Crystal  Symmetry  Method  Remark  Formation energy referenced to the P-6m2 phases of Pt2BiSn and Au2BiSn [meV/atom]
PtAuBiSn  P3m1  r2SCAN  doubtful: the cell and its end members may not have kept one structure  -1.108